Computed values

- CuSn₂, (001)-cut slab, thickness: approx. 12 Å: LDA workfunction 4.54 eV